DFT results

At the r²SCANh level, monoclinic BaCaTaN$_{3}$ (#9) shows a formation energy of -1.37 eV per atom.
At the r2SCAN level, cubic TaNb$_{6}$Al (#200) shows a formation energy of -0.13 eV per atom.
At the r²SCAN+rVV10 level, triclinic OsMo$_{2}$Te$_{4}$ (#2) shows a formation energy of -0.28 eV per atom.
According to r2SCAN, BaReOsB2 (I-4m2) has a formation energy of -0.19 eV per atom.
At the r²SCAN+rVV10 level, monoclinic In$_{3}$SbTe$_{3}$ (#8) shows a formation energy of -0.35 eV per atom.
At the r²SCAN+rVV10 level, cubic SbTe (#225) shows a formation energy of 0.03 eV per atom.
According to PBEsol, hexagonal Ti$_{5}$Pt$_{3}$ (#193) has a formation energy of -0.78 eV per atom.
At the r²SCAN+rVV10 level, In4SnBi4 (I4/m) shows a formation energy of 0.10 eV per atom.
According to r2SCAN, tetragonal BaIr$_{2}$BeB (#107) has a formation energy of -0.56 eV per atom.
At the r²SCAN+rVV10 level, tetragonal Zn$_{11}$Se$_{10}$ (#115) shows a formation energy of -0.73 eV per atom.
According to r²SCAN+rVV10, trigonal YBiTe (#156) has a formation energy of -1.12 eV per atom.
At the r2SCAN level, orthorhombic Y$_{3}$CN (#70) shows a formation energy of -0.99 eV per atom.
At the PBEsol level, hexagonal ordered NbSe$_{0.2}$S$_{0.8}$ (#187) shows a formation energy of -1.00 eV per atom.
At the r2SCAN level, GeSiO4 (I-4) shows a formation energy of -2.37 eV per atom.
According to rev-vdW-DF2, orthorhombic Ca$_{11}$Bi$_{2}$O$_{11}$ (#53) has a formation energy of -2.88 eV per atom.
At the r2SCAN level, hexagonal Hf$_{2}$Al$_{3}$C$_{4}$ (#194) shows a formation energy of -0.62 eV per atom.
According to r²SCAN+rVV10, tetragonal ordered Mg$_{0.2}$Cd$_{0.8}$S (#82) has a formation energy of -0.96 eV per atom.
According to r2SCAN, orthorhombic Ta$_{5}$CN$_{4}$ (#38) has a formation energy of -1.14 eV per atom.
At the r²SCAN+rVV10 level, Ca2CuOI6 (C2/m) (no spin) shows a formation energy of -1.13 eV per atom.
According to r2SCAN, Li4Au2InSn (I-42d) has a formation energy of -0.54 eV per atom.
According to r2SCAN, rhombohedral Pd$_{2}$Be$_{3}$Si (#166) has a formation energy of -0.37 eV per atom.
According to vdW-DF-cx, orthorhombic K$_{4}$Pd$_{2}$PoSe$_{2}$S (#25) has a formation energy of -0.84 eV per atom.
At the HSE06+D3 level, trigonal ThS$_{2}$ (#164) shows a formation energy of -2.06 eV per atom. In the lab, ThS2 (Pnma) shows a formation enthalpy of -626.3 kJ/mol, or -2.164 eV/atom (298 K).
At the r2SCAN level, trigonal ordered Cd$_{0.5}$Zn$_{0.5}$O (#156) shows a formation energy of -1.35 eV per atom.
At the r²SCAN+rVV10 level, cubic HgBr$_{2}$ (#205) shows a formation energy of -0.45 eV per atom. Experimentally, HgBr2 (Cmc21) has a formation enthalpy of -40.8 kcal/mol (single crystal, 298 K).
At the r²SCAN+U level, triclinic MnTiSiO$_{5}$ (#2) shows a formation energy of -2.92 eV per atom.
According to r²SCAN+U, hexagonal KV$_{3}$Si$_{2}$O$_{9}$ (#194) has a formation energy of -2.75 eV per atom.
At the r2SCAN level, 6H-SiC (#186) shows a formation energy of -0.30 eV per atom. As measured, SiC (P63mc) has a formation enthalpy of -65.2 kJ/mol (6H, 298 K).
At the r2SCAN level, hexagonal ordered ZnSe$_{0.25}$S$_{0.75}$ (#186) shows a formation energy of -0.94 eV per atom.
At the r²SCAN+D4 level, monoclinic GeS (#12) shows a formation energy of -0.27 eV per atom. Experiment gives GeS (Pnma) a formation enthalpy of -69 kJ/mol (298 K).
According to r2SCAN, hexagonal Be$_{9}$O$_{6}$N$_{2}$ (#194) has a formation energy of -2.43 eV per atom.
At the PBEsol level, Ti6Os5Cd (P4/mmm) shows a formation energy of -0.57 eV per atom.